Simulation summary

According to optB88-vdW, Mg8Ru3RhIr2Au2 (Pm, No. 6) (remark: doubtful: it includes the strain energy of another functional's geometry) has a formation energy referenced to the R-3m phases of Mg4Rh2IrAu and Mg4Ru2IrAu of -0.031 meV per atom.